{"formula": "the gas-phase dissociative ionization e⁻ + YHEt2 → YHEt⁺ (rearranged) + C2H5 + 2 e⁻", "xc": "ωB97M-V//ωB97X-D3(BJ)", "remark": "not checked against measurements", "thermochemical threshold energy at 0 K [eV]": 8.36}
{"formula": "gas-phase dissociative electron attachment e⁻ + SiPhCl2 → SiPhCl⁻ + Cl", "xc": "B2GP-PLYP-D3(BJ)//ωB97X-D3(BJ)", "remark": "not checked against measurements", "thermochemical threshold energy at 0 K [eV]": 2.13}
{"formula": "fragmentation of an isolated SnCl(NH2)2 molecule into SnCl(NH2)⁻ and NH2 upon electron attachment", "xc": "B2GP-PLYP-D3(BJ)//ωB97X-D3(BJ)", "remark": "not checked against measurements", "thermochemical threshold energy at 0 K [eV]": 0.30}
{"formula": "gas-phase ion-pair formation e⁻ + AlMeEt → AlEt⁺ + CH3⁻ + e⁻", "xc": "ωB97M-V//ωB97X-D3(BJ)", "remark": "not checked against measurements", "thermochemical threshold energy at 0 K [eV]": 9.19}